Simulation summary

Calculations on GeTi2O6 (C2) with PBEsol yield a mean distance from the Ge site to its 4 nearest neighbours of 1.749 Å.
With LDA, we obtain for InGaAlN3 (P3m1, trigonal) a formation energy of -0.83 eV/atom.